Relaxed structures from a DFT study of these cases:
- an O vacancy with added H near the interface of amorphous HfO2 on amorphous SiO2
- an O vacancy near the interface of amorphous HfO2 on amorphous SiO2

They can include metastable forms and reference structures, such as a clean host or a free molecule. Learned potentials proposed many of the starting structures, and made any amorphous part.

A periodic cell (HHf40O149Si35, charge +3), relaxed in r2SCAN:
225
Lattice="11 0 0 0 11 0 0 0 24.3671" pbc="T T T"
O 6.997 3.621 0.12
Si 8.05 2.375 0.195
Hf 8.045 7.341 0.167
O 0.661 8.887 0.499
O 1.237 3.341 0.557
O 7.144 1.227 0.997
Hf 4.311 7.638 0.955
O 9.347 2.836 1.099
Hf 10.624 4.679 1.161
O 1.971 0.196 1.334
O 6.219 8.068 1.321
O 8.754 5.8 1.506
O 8.961 8.627 1.516
Hf 7.352 10.043 1.54
Hf 0.002 10.549 1.458
O 4.168 0.972 1.682
Hf 2.368 2.21 1.985
O 9.133 0.097 2.077
O 0.701 5.908 2.328
O 3.229 8.921 2.337
O 4.277 3.344 2.518
O 3.469 6.521 2.451
Hf 5.8 1.949 2.669
O 0.291 1.446 2.756
O 5.864 10.786 2.872
O 7.462 3.036 3.006
O 0.29 9.112 3.003
Hf 9.324 1.896 3.098
Hf 7.968 4.989 3.237
Hf 1.725 7.585 3.236
Hf 3.789 10.568 3.235
O 9.884 4.143 3.255
O 1.646 3.508 3.405
Hf 9.434 8.346 3.469
O 7.651 9.261 3.505
O 6.038 5.537 3.628
Hf 4.084 5.038 3.66
O 2.71 1.129 3.82
O 8.228 0.657 4.409
Hf 0.445 4.961 4.365
O 8.371 6.737 4.398
O 10.917 7.027 4.427
O 2.259 5.922 4.623
O 5.527 1.541 4.663
Hf 1.241 1.98 4.905
Hf 6.596 10.246 4.882
O 2.272 8.625 4.967
O 4.512 10.084 5.024
O 10.091 2.34 5.145
O 0.367 0.178 5.315
O 4.032 3.891 5.364
O 7.654 4.455 5.439
O 6.152 8.267 5.492
O 9.672 9.115 5.458
Hf 6.572 6.304 5.641
O 4.51 6.35 5.572
O 1.399 3.82 5.908
Hf 9.351 0.329 6.052
O 10.232 5.188 6.069
Hf 4.115 8.363 6.134
Hf 9.79 7.144 6.226
Hf 4.556 2.174 6.308
Hf 0.998 9.572 6.299
O 2.504 1.605 6.544
Hf 9.041 3.552 6.559
Hf 2.848 5.204 6.561
O 7.433 10.554 6.725
O 8.011 6.77 7.091
O 8.434 1.749 7.153
O 0.396 7.836 7.206
O 2.619 9.746 7.377
O 3.13 7.024 7.486
O 4.85 0.537 7.572
O 5.988 2.808 7.627
O 10.507 10.588 7.671
O 3.523 3.679 7.92
O 5.006 8.739 7.895
O 10.934 2.956 7.974
O 1.335 5.357 8.078
O 5.791 5.723 8.136
Hf 6.807 0.868 8.237
Hf 1.839 2.589 8.213
O 8.782 4.213 8.454
Hf 1.623 7.384 8.847
Hf 3.979 10.254 8.915
Hf 7.751 5.982 8.975
Hf 10.775 4.608 9.227
Hf 5.141 3.977 9.286
O 9.756 6.434 9.277
O 2.699 1.031 9.366
Hf 4.867 7.316 9.358
O 8.448 0.986 9.634
O 6.092 10.367 9.557
Hf 10.148 10.59 9.607
O 3.137 8.461 9.675
O 0.386 8.878 9.696
O 6.893 7.539 9.829
H 1.98 0.775 10.001
O 3.802 5.732 9.966
O 5.889 2.081 10.076
O 1.417 3.538 10.181
O 6.9 4.519 10.21
O 0.298 0.852 10.516
O 1.02 6.222 10.525
Hf 7.991 2.796 10.551
O 9.004 9.202 10.61
O 9.862 3.53 10.81
O 3.964 3.54 10.98
Hf 10.355 7.601 10.971
Hf 7.023 9.316 11.022
O 3.904 10.608 11.186
O 5.081 8.313 11.261
Hf 4.327 1.64 11.516
Hf 2.549 5.007 11.458
Hf 0.355 2.472 11.723
O 8.926 6.601 11.984
O 7.269 10.909 12.126
Si 4.146 9.3 12.165
O 2.406 1.781 12.286
O 7.892 2.393 12.417
O 0.305 7.976 12.6
O 0.947 4.199 12.86
O 5.471 1.635 13.036
O 3.395 5.855 13.004
O 7.244 8.229 13.018
O 2.909 8.67 12.973
Si 7.043 1.177 13.092
O 5.188 9.764 13.348
Si 8.358 7.061 13.413
O 0.248 1.696 13.535
Si 1.803 1.329 13.78
O 1.951 10.774 13.989
Si 0.047 7.589 14.145
O 9.547 4.149 14.196
Si 6.094 8.682 14.155
Si 0.151 4.5 14.321
O 7.65 5.9 14.268
O 5.268 7.323 14.331
Si 4.259 6.033 14.366
O 9.45 7.793 14.37
Si 2.325 9.279 14.387
O 0.416 6.073 14.495
O 7.528 0.871 14.582
O 5.032 4.622 14.576
O 2.681 2.149 14.828
O 1.026 8.545 14.986
Si 8.362 4.74 15.169
O 6.942 9.389 15.329
O 3.445 9.29 15.548
O 0.616 3.788 15.684
O 7.17 3.784 15.743
O 3.422 6.298 15.74
Si 7.608 10.832 15.804
Si 5.551 3.916 15.953
O 4.847 2.474 16.214
Si 3.303 2.01 16.326
O 9.166 5.368 16.422
O 9.126 10.82 16.374
O 3.024 0.512 16.829
O 0.204 1.422 16.831
O 6.708 0.359 17.029
Si 3.328 9.954 17.029
Si 0.793 2.942 17.052
O 5.042 4.846 17.198
Si 4.178 6.232 17.189
O 2.396 2.932 17.302
O 5.286 7.401 17.387
Si 9.942 0.651 17.514
O 4.692 9.89 17.814
O 2.31 9.087 17.932
Si 8.911 5.736 17.975
O 7.613 6.629 18.083
Si 6.113 10.447 18.206
O 9.066 1.816 18.266
O 0.053 3.515 18.383
O 3.094 6.518 18.355
Si 6.446 7.604 18.502
O 7.015 9.123 18.46
O 10.164 6.558 18.561
O 10.376 10.636 18.703
O 8.623 4.381 18.805
Si 9.61 3.138 19.048
Si 2.579 7.918 19.032
O 5.944 0.304 19.544
O 1.206 7.641 19.771
Si 10.669 7.256 19.917
O 5.944 7.237 20.007
O 3.636 8.442 20.173
Si 9.849 10.223 20.178
O 9.861 8.616 20.297
O 8.361 10.759 20.487
Si 6.981 0.542 20.732
O 9.641 2.914 20.673
O 7.169 2.127 20.868
Si 4.748 7.623 21.021
O 10.523 6.21 21.158
O 10.797 10.938 21.296
Si 8.347 2.895 21.65
O 3.999 6.316 21.609
O 6.3 0.001 22.1
O 7.781 4.347 22.082
O 5.393 8.511 22.257
O 0.984 2.021 22.525
Si 0.413 0.489 22.657
O 2.531 4.297 22.719
O 5.145 4.254 22.75
Si 10.73 6.655 22.696
O 1.088 7.616 22.665
Si 3.866 5.255 22.819
O 1.748 10.436 22.928
Si 6.149 9.718 23.035
O 8.59 2.072 23.057
Si 6.648 4.611 23.219
O 9.448 7.462 23.214
Si 1.925 2.988 23.431
Si 1.577 8.834 23.577
O 10.867 5.411 23.744
O 6.735 6.129 23.698
O 7.513 9.327 23.833
O 10.589 0.311 24.013
O 3.111 2.001 23.991
O 3.146 8.834 24.039
O 3.88 6.09 24.203
Hf 3.416 0.034 24.292
O 5.268 10.249 24.327

A periodic cell (HHf40O149Si35, net moment 1 μB), relaxed in r2SCAN:
225
Lattice="11 0 0 0 11 0 0 0 24.3671" pbc="T T T"
O 7.035 3.698 0.063
Si 7.985 2.376 0.18
Hf 8.045 7.357 0.152
Hf 3.343 10.765 0.215
O 1.215 3.269 0.558
O 0.86 8.729 0.636
O 7.015 1.266 0.922
Hf 4.346 7.593 0.898
O 9.304 2.799 1.072
Hf 10.594 4.6 1.145
O 6.257 8.013 1.218
O 1.672 0.277 1.275
O 9.042 8.714 1.403
Hf 10.84 10.437 1.422
O 8.718 5.827 1.484
Hf 7.26 10.09 1.471
O 3.494 9.295 1.849
O 4.008 0.904 1.858
O 9 0.147 1.975
Hf 2.261 2.117 2.055
O 0.652 5.86 2.271
O 4.153 3.377 2.522
O 3.439 6.705 2.462
Hf 5.657 1.957 2.708
O 0.144 1.351 2.896
O 5.836 10.801 2.93
O 7.372 3.025 2.966
O 0.184 9.152 3.025
Hf 9.225 1.881 3.103
O 9.809 4.12 3.222
Hf 7.896 4.983 3.204
Hf 1.601 7.628 3.174
O 7.532 9.142 3.293
O 1.493 3.446 3.393
Hf 9.32 8.291 3.408
Hf 3.728 10.459 3.486
O 5.974 5.507 3.617
Hf 4.007 5.093 3.672
O 2.551 1.017 3.903
Hf 0.383 4.977 4.323
O 8.351 6.667 4.329
O 8.166 0.596 4.356
O 10.914 7.097 4.385
O 2.747 8.759 4.404
O 5.371 1.696 4.642
O 2.185 5.971 4.578
Hf 6.659 10.093 4.848
Hf 1.12 1.956 4.978
O 9.997 2.313 5.157
O 4.668 10.182 5.22
O 3.866 3.866 5.313
O 9.256 9.101 5.318
O 7.629 4.423 5.43
O 6.125 8.154 5.389
O 4.473 6.257 5.561
O 0.296 0.15 5.691
Hf 6.533 6.223 5.711
O 1.263 3.854 5.815
O 10.175 5.286 6.017
Hf 9.206 0.328 6.066
Hf 4.077 8.338 6.076
Hf 9.826 7.297 6.196
Hf 4.465 2.2 6.354
Hf 9.059 3.61 6.546
O 2.416 1.622 6.612
Hf 2.748 5.13 6.57
O 7.286 10.643 6.692
O 8.377 1.825 7.133
O 8.053 6.814 7.053
O 0.431 8.063 7.121
O 2.783 9.643 7.293
Hf 0.866 10.095 7.256
O 3.096 7.003 7.393
O 4.83 0.624 7.621
O 5.931 2.915 7.602
O 5.092 8.696 7.801
O 9.843 10.394 7.787
O 3.42 3.642 7.948
O 0.018 2.995 8.023
O 1.241 5.465 8.011
O 5.852 5.764 8.033
Hf 6.772 0.968 8.221
Hf 1.8 2.258 8.467
O 8.823 4.248 8.461
O 1.032 0.43 8.774
Hf 1.636 7.387 8.759
Hf 7.782 6.029 8.927
Hf 4.124 10.152 8.93
Hf 5.113 4.031 9.235
Hf 10.82 4.63 9.235
O 9.789 6.49 9.252
Hf 4.911 7.408 9.364
O 6.236 10.447 9.532
O 8.46 1.155 9.643
H 3.325 1.365 9.587
O 0.398 8.935 9.581
O 3.115 8.411 9.662
O 6.955 7.581 9.833
Hf 10.11 10.788 9.762
O 3.814 5.758 9.909
O 5.92 2.178 10.074
O 6.884 4.608 10.171
O 1.403 3.525 10.261
O 1.052 6.239 10.477
Hf 7.993 2.904 10.576
O 9.068 9.281 10.691
O 9.846 3.703 10.893
Hf 10.403 7.663 10.897
O 3.99 3.622 11.019
Hf 7.049 9.34 10.979
O 10.83 0.906 11.166
O 3.976 10.608 11.199
Hf 4.281 1.685 11.443
Hf 2.606 5.079 11.432
O 5.125 8.298 11.37
Hf 0.298 2.628 11.88
O 8.966 6.646 11.915
Si 4.198 9.334 12.206
O 7.278 10.902 12.152
O 2.4 1.847 12.319
O 7.86 2.435 12.443
O 0.374 7.88 12.568
O 5.444 1.613 12.988
O 1.05 4.362 12.957
O 3.488 5.93 12.989
O 7.271 8.237 13.008
O 2.904 8.769 12.984
Si 7.014 1.193 13.069
Si 8.396 7.076 13.342
O 5.199 9.777 13.442
Si 1.865 1.45 13.835
O 0.346 1.958 13.771
Si 0.074 7.61 14.122
O 1.945 10.886 14.06
O 9.657 4.175 14.249
O 7.715 5.881 14.186
Si 6.159 8.694 14.161
O 9.473 7.812 14.313
Si 0.257 4.569 14.411
Si 4.323 6.059 14.36
O 5.354 7.33 14.415
Si 2.303 9.372 14.377
O 7.483 0.907 14.586
O 5.076 4.631 14.587
O 0.444 6.148 14.656
O 2.826 2.202 14.873
O 0.981 8.653 14.941
Si 8.42 4.77 15.14
O 7.041 9.391 15.328
O 3.403 9.306 15.557
O 7.234 3.817 15.736
O 3.467 6.299 15.736
O 0.715 3.89 15.805
Si 7.684 10.85 15.771
Si 5.616 3.927 15.952
O 4.966 2.469 16.265
O 9.232 10.892 16.276
Si 3.413 2.025 16.368
O 9.159 5.444 16.409
O 3.109 0.535 16.884
O 0.323 1.448 16.853
Si 3.371 9.962 17.032
O 6.86 0.3 17.078
Si 0.908 2.965 17.109
O 5.078 4.841 17.202
Si 4.205 6.222 17.187
O 2.513 2.945 17.358
O 5.322 7.369 17.437
Si 10.032 0.665 17.467
O 4.785 9.856 17.72
Si 8.954 5.731 17.976
O 2.371 9.115 17.976
O 9.166 1.822 18.241
O 7.636 6.575 18.19
Si 6.181 10.392 18.208
O 3.096 6.509 18.334
O 0.174 3.491 18.463
O 10.218 6.562 18.52
Si 6.452 7.536 18.585
O 7.024 9.053 18.565
O 10.414 10.6 18.631
O 8.726 4.355 18.784
Si 2.607 7.906 19.04
Si 9.706 3.118 19.067
O 5.972 0.284 19.517
O 1.229 7.631 19.773
Si 10.689 7.241 19.9
O 5.912 7.113 20.057
Si 9.903 10.21 20.124
O 3.667 8.396 20.18
O 9.869 8.6 20.24
O 8.427 10.785 20.423
Si 7.028 0.536 20.692
O 9.696 2.876 20.683
O 7.219 2.123 20.798
O 10.501 6.171 21.109
Si 4.735 7.564 21.078
O 10.904 10.88 21.21
Si 8.377 2.872 21.635
O 3.939 6.295 21.691
O 7.835 4.345 22.009
O 6.356 10.993 22.046
O 5.426 8.511 22.221
O 0.996 1.864 22.603
O 5.213 4.235 22.638
Si 0.43 0.327 22.663
Si 10.666 6.576 22.672
O 1.03 7.511 22.67
O 2.599 4.117 22.759
Si 3.884 5.148 22.854
O 8.551 2.054 23.043
Si 6.158 9.733 23.002
O 1.734 10.279 22.984
Si 6.695 4.642 23.137
O 9.422 7.447 23.148
Si 1.983 2.807 23.501
O 6.77 6.173 23.557
Si 1.606 8.678 23.591
O 10.768 5.319 23.698
O 3.212 8.611 23.84
O 7.524 9.338 23.778
O 10.456 0.03 23.888
O 3.12 1.807 24.09
O 3.936 5.913 24.269
O 5.294 10.264 24.287

A periodic cell (HHf40O149Si35, charge +2, net moment 1 μB), relaxed in r2SCAN:
225
Lattice="11 0 0 0 11 0 0 0 24.3671" pbc="T T T"
O 7.014 3.619 0.091
Si 8.071 2.38 0.19
Hf 8.037 7.333 0.167
O 0.688 8.911 0.53
O 1.198 3.382 0.579
O 7.195 1.242 1.022
Hf 4.263 7.622 1.024
O 9.36 2.842 1.098
Hf 10.608 4.683 1.177
O 6.178 8.093 1.3
O 2.057 0.184 1.476
O 8.722 5.789 1.515
O 8.919 8.586 1.543
Hf 7.349 10.047 1.523
Hf 0.064 10.574 1.51
O 4.25 1.128 1.637
Hf 2.449 2.268 1.959
O 9.164 0.066 2.079
O 0.67 5.893 2.358
O 3.115 8.78 2.447
O 3.412 6.425 2.456
O 4.314 3.385 2.587
Hf 5.817 1.948 2.707
O 0.282 1.438 2.803
O 5.855 10.8 2.823
O 7.462 3.068 3.008
O 0.26 9.097 3.033
Hf 3.726 10.575 3.005
Hf 9.311 1.891 3.089
O 9.865 4.144 3.27
Hf 7.958 5.005 3.259
Hf 1.678 7.54 3.279
O 1.638 3.521 3.417
Hf 9.401 8.359 3.486
O 7.62 9.282 3.513
Hf 4.084 5.05 3.707
O 6.033 5.576 3.653
O 2.781 1.181 3.803
O 8.204 0.673 4.384
Hf 0.423 4.919 4.399
O 8.336 6.759 4.43
O 10.854 6.987 4.444
O 5.574 1.503 4.712
O 2.22 5.888 4.675
Hf 6.505 10.265 4.846
Hf 1.253 1.941 4.854
O 4.428 10.025 4.875
O 10.071 2.342 5.147
O 2.182 8.534 5.055
O 0.346 0.167 5.306
O 4.043 3.895 5.415
O 7.636 4.467 5.462
O 6.118 8.288 5.508
O 9.665 9.115 5.486
O 4.473 6.375 5.572
Hf 6.542 6.332 5.652
Hf 9.313 0.32 6.025
O 1.401 3.756 5.956
O 10.223 5.166 6.12
Hf 4.066 8.397 6.104
Hf 9.764 7.127 6.233
Hf 4.537 2.147 6.297
Hf 0.948 9.562 6.308
O 2.499 1.56 6.531
Hf 9.015 3.536 6.562
Hf 2.841 5.205 6.583
O 7.39 10.557 6.69
O 8.407 1.733 7.148
O 7.984 6.772 7.108
O 0.351 7.826 7.237
O 2.578 9.736 7.391
O 3.138 7.013 7.528
O 4.829 0.507 7.553
O 5.957 2.782 7.641
O 10.469 10.606 7.674
O 3.493 3.67 7.944
O 4.968 8.752 7.885
O 10.883 2.952 7.99
Hf 1.8 2.59 8.138
O 1.313 5.355 8.085
O 5.76 5.708 8.128
Hf 6.784 0.845 8.212
O 8.736 4.183 8.479
Hf 1.604 7.384 8.846
Hf 3.937 10.254 8.907
Hf 7.718 5.966 8.973
Hf 10.751 4.599 9.226
O 2.666 1.042 9.336
Hf 5.109 3.963 9.287
O 9.719 6.414 9.295
Hf 4.832 7.314 9.327
O 8.421 0.977 9.624
O 6.07 10.361 9.553
Hf 10.119 10.588 9.603
O 3.111 8.466 9.691
O 0.364 8.883 9.701
O 6.857 7.526 9.819
H 1.952 0.798 9.978
O 3.784 5.727 9.972
O 5.862 2.072 10.087
O 1.394 3.54 10.178
O 6.862 4.515 10.221
O 0.266 0.842 10.53
Hf 7.977 2.799 10.515
O 1.003 6.234 10.533
O 8.973 9.182 10.585
O 9.845 3.532 10.817
O 3.947 3.535 10.996
Hf 10.337 7.601 10.964
Hf 6.995 9.305 10.999
O 3.886 10.612 11.187
O 5.059 8.308 11.254
Hf 2.533 5.003 11.448
Hf 4.328 1.637 11.523
Hf 0.343 2.47 11.707
O 8.934 6.589 12.008
O 7.267 10.882 12.126
Si 4.128 9.298 12.154
O 2.396 1.772 12.282
O 7.895 2.376 12.385
O 0.269 8.034 12.597
O 0.941 4.202 12.851
O 5.483 1.621 13.04
O 3.385 5.847 13.006
O 7.23 8.213 13.007
O 2.891 8.674 12.971
Si 7.058 1.164 13.073
O 5.171 9.756 13.342
Si 8.352 7.063 13.422
O 0.24 1.714 13.537
Si 1.79 1.332 13.773
O 1.92 10.775 13.996
Si 0.026 7.614 14.133
Si 6.088 8.68 14.142
O 9.547 4.142 14.204
Si 0.149 4.511 14.302
O 7.655 5.905 14.291
O 5.261 7.323 14.336
Si 4.257 6.029 14.359
O 9.432 7.815 14.382
Si 2.31 9.282 14.383
O 0.391 6.091 14.453
O 7.573 0.866 14.56
O 5.041 4.622 14.572
O 2.684 2.138 14.822
O 1.019 8.541 14.991
Si 8.371 4.739 15.18
O 6.955 9.39 15.306
O 3.435 9.297 15.54
O 0.644 3.83 15.671
O 7.179 3.781 15.749
O 3.425 6.285 15.74
Si 7.64 10.826 15.782
Si 5.558 3.91 15.946
O 4.855 2.466 16.201
Si 3.309 2.006 16.317
O 9.186 5.361 16.431
O 9.153 10.811 16.381
O 3.024 0.515 16.838
O 0.216 1.454 16.781
O 6.732 0.352 16.999
Si 0.81 2.967 17.029
Si 3.334 9.954 17.023
O 5.05 4.835 17.195
Si 4.188 6.222 17.184
O 2.412 2.944 17.287
O 5.295 7.391 17.381
Si 9.986 0.661 17.498
O 4.712 9.892 17.785
O 2.331 9.079 17.933
Si 8.93 5.736 17.983
O 7.625 6.624 18.07
Si 6.133 10.444 18.178
O 9.104 1.819 18.255
O 0.076 3.528 18.367
O 3.108 6.505 18.352
O 7.02 9.114 18.449
Si 6.455 7.594 18.497
O 10.174 6.564 18.578
O 10.499 10.676 18.684
O 8.644 4.379 18.809
Si 9.64 3.14 19.046
Si 2.607 7.909 19.033
O 5.981 0.328 19.5
O 1.239 7.623 19.776
Si 10.696 7.267 19.928
O 5.96 7.215 19.999
O 3.671 8.438 20.158
Si 9.939 10.26 20.153
O 9.918 8.652 20.272
O 8.443 10.812 20.345
Si 7.06 0.558 20.655
O 9.686 2.921 20.67
O 7.223 2.141 20.823
Si 4.775 7.623 21.025
O 10.537 6.239 21.178
O 10.831 10.954 21.325
Si 8.384 2.899 21.642
O 4.014 6.329 21.623
O 6.461 10.966 22.02
O 7.801 4.346 22.06
O 5.434 8.534 22.225
O 1.038 2.025 22.529
Si 0.479 0.491 22.688
O 2.545 4.303 22.744
O 5.159 4.255 22.728
Si 10.745 6.673 22.724
O 1.109 7.624 22.703
Si 3.882 5.26 22.834
O 1.785 10.42 22.949
O 8.614 2.074 23.049
Si 6.234 9.725 22.986
Si 6.663 4.608 23.196
O 9.46 7.475 23.232
Si 1.925 3.006 23.478
Si 1.609 8.847 23.612
O 6.75 6.128 23.661
O 10.864 5.419 23.756
O 7.567 9.3 23.816
O 10.671 0.352 24.059
O 3.064 2.053 24.147
O 3.184 8.818 24.075
O 3.91 6.086 24.217
O 5.402 10.355 24.241
Hf 3.529 10.995 24.345

A periodic cell (HHf40O149Si35, charge +3), relaxed in r2SCAN:
225
Lattice="11 0 0 0 11 0 0 0 24.3671" pbc="T T T"
O 7.043 3.586 0.105
Hf 8.056 7.326 0.095
Si 8.08 2.321 0.15
Hf 3.264 10.71 0.197
O 0.802 8.61 0.452
O 1.219 3.263 0.554
O 7.125 1.174 0.907
Hf 4.37 7.546 0.854
O 9.39 2.774 1.05
Hf 10.648 4.664 1.122
O 6.279 8.014 1.246
Hf 10.826 10.212 1.22
O 1.597 0.219 1.366
O 8.762 5.743 1.372
O 9.07 8.644 1.432
Hf 7.333 10.015 1.488
O 3.942 0.864 1.87
O 3.381 9.19 1.868
O 9.161 0.12 1.992
Hf 2.232 2.147 2.029
O 0.659 5.945 2.324
Hf 5.737 1.931 2.444
O 4.259 3.344 2.426
O 3.503 6.644 2.465
O 5.797 10.672 2.825
O 7.464 2.977 2.894
O 0.329 1.623 3.047
O 0.294 9.076 2.96
Hf 9.327 1.892 3.058
Hf 7.925 4.942 3.059
O 9.871 4.158 3.236
Hf 1.74 7.615 3.216
O 1.754 3.618 3.401
O 7.656 9.222 3.375
Hf 3.755 10.422 3.411
O 5.992 5.464 3.527
Hf 9.433 8.31 3.492
Hf 4.001 4.992 3.642
O 2.796 1.14 4.136
O 8.335 6.663 4.168
O 8.263 0.611 4.344
O 5.666 1.625 4.394
Hf 0.426 5.068 4.355
O 10.984 7.137 4.532
O 2.869 8.784 4.487
O 2.277 6.001 4.623
Hf 6.673 10.26 4.786
Hf 1.085 2.08 4.989
O 9.995 2.379 5.216
O 3.953 3.703 5.332
O 6.05 8.323 5.346
O 4.636 10.463 5.285
O 7.577 4.457 5.449
O 9.372 9.064 5.421
Hf 6.62 6.337 5.462
O 0.304 0.211 5.629
O 4.581 6.212 5.608
Hf 4.18 1.729 5.673
O 1.327 3.926 5.837
Hf 9.246 0.404 6.074
O 10.184 5.324 6.07
Hf 4.142 8.455 6.162
Hf 9.921 7.337 6.381
Hf 9.02 3.697 6.538
Hf 2.901 5.129 6.618
O 2.328 1.633 6.675
O 7.335 10.636 6.678
O 7.996 6.805 7.006
O 8.296 1.9 7.117
O 0.583 8.189 7.18
Hf 0.931 10.242 7.221
O 2.894 9.885 7.306
O 5.005 1.085 7.498
O 3.27 7.072 7.505
O 9.925 10.511 7.811
O 5.096 8.925 7.941
O 1.341 5.548 7.984
O 0.066 3.053 8.062
O 3.542 3.778 8.082
H 4.604 1.657 8.197
Hf 7.003 0.819 8.332
O 5.774 5.804 8.272
O 8.776 4.287 8.497
Hf 1.883 2.332 8.563
O 1.124 0.455 8.827
Hf 1.676 7.433 8.803
Hf 7.784 6.127 8.97
O 9.845 6.608 9.058
Hf 3.96 10.342 9.058
Hf 10.869 4.69 9.197
O 6.271 2.563 9.253
Hf 4.9 7.444 9.321
O 3.548 1.408 9.54
Hf 5.042 4.246 9.486
O 3.139 8.583 9.647
O 8.513 1.099 9.67
O 6.931 7.743 9.728
O 0.446 8.964 9.679
O 6.022 10.571 9.676
Hf 10.224 10.784 9.823
O 3.766 5.917 10.097
O 1.407 3.576 10.331
O 6.902 4.79 10.343
Hf 8.038 3.066 10.401
O 1.024 6.259 10.467
O 9.071 9.294 10.673
O 9.857 3.858 10.846
Hf 10.399 7.666 10.899
Hf 7.062 9.383 11.064
O 10.862 1.01 11.163
O 4.009 3.676 11.172
O 5.065 8.401 11.249
O 3.722 10.599 11.291
Hf 3.914 1.667 11.572
Hf 2.531 5.135 11.584
O 8.862 6.651 11.741
Hf 0.158 2.732 11.966
Si 4.116 9.32 12.225
O 7.434 10.928 12.159
O 7.853 2.498 12.251
O 2.198 1.938 12.486
O 0.353 7.753 12.585
O 5.464 1.593 12.709
O 7.208 8.213 12.914
Si 7.044 1.271 12.953
O 0.997 4.411 13.03
O 3.405 5.996 13.107
O 2.882 8.728 13.064
Si 8.313 7.005 13.21
O 5.215 9.8 13.345
O 1.582 10.799 13.83
O 0.137 2.021 13.851
Si 1.6 1.379 13.955
O 7.608 5.805 14.007
Si 10.998 7.556 14.149
Si 6.162 8.738 14.125
O 9.383 7.714 14.199
O 9.605 4.229 14.311
O 5.337 7.402 14.417
Si 2.142 9.401 14.37
O 7.417 1.05 14.507
Si 0.201 4.581 14.512
Si 4.301 6.128 14.453
O 5.017 4.679 14.617
O 0.404 6.147 14.779
O 2.679 1.873 15.012
O 0.868 8.628 14.963
Si 8.306 4.825 15.115
O 7.095 9.486 15.192
O 3.226 9.577 15.535
O 7.179 3.809 15.694
Si 7.68 10.963 15.669
O 0.672 3.865 15.866
Si 5.568 3.902 15.944
O 3.539 6.4 15.868
O 4.921 2.43 16.141
O 9.234 10.981 16.144
O 8.879 5.68 16.359
Si 3.411 1.96 16.461
O 0.377 1.399 16.85
O 6.844 0.329 16.993
Si 3.402 9.978 17.091
O 3.261 0.566 17.233
Si 0.931 2.925 17.156
O 5.043 4.731 17.244
Si 4.342 6.202 17.282
Si 10.045 0.626 17.405
O 2.535 2.978 17.358
O 5.619 7.183 17.43
O 4.898 9.658 17.52
Si 8.977 5.726 17.969
O 2.449 9.103 18.044
Si 6.223 10.333 18.089
O 9.188 1.743 18.226
O 10.362 6.422 18.415
O 7.157 9.058 18.447
O 0.215 3.397 18.526
O 3.322 6.567 18.475
O 10.379 10.493 18.516
O 8.756 4.257 18.581
O 7.845 6.588 18.656
Si 6.599 7.549 18.661
Si 9.707 3.056 19.028
Si 2.671 7.914 19.129
O 5.969 0.172 19.432
O 1.265 7.542 19.745
Si 10.725 7.152 19.809
Si 9.9 10.123 20.025
O 5.912 7.301 20.105
O 9.898 8.514 20.143
O 3.608 8.446 20.362
O 8.438 10.706 20.393
Si 7.013 0.426 20.624
O 9.636 2.87 20.647
O 7.181 2.015 20.793
O 10.477 6.104 21.041
O 10.93 10.819 21.095
Si 4.726 7.574 21.151
Si 8.329 2.805 21.597
O 3.993 6.225 21.68
O 7.772 4.262 22.026
O 6.326 10.866 21.973
O 5.414 8.392 22.404
Si 0.425 0.287 22.545
O 1.052 7.473 22.51
O 0.975 1.832 22.566
Si 10.681 6.543 22.582
O 2.584 4.074 22.746
O 5.182 4.147 22.732
Si 3.872 5.1 22.848
O 1.744 10.258 22.929
O 8.586 2.002 23.012
Si 6.128 9.706 23.034
O 9.433 7.402 23.106
Si 6.673 4.551 23.185
Si 1.622 8.619 23.447
Si 1.952 2.773 23.47
O 6.761 6.075 23.65
O 10.843 5.338 23.675
O 3.198 8.586 23.828
O 7.516 9.338 23.817
O 10.447 10.963 23.77
O 3.046 1.755 24.126
O 3.893 5.891 24.259
O 5.231 10.283 24.284
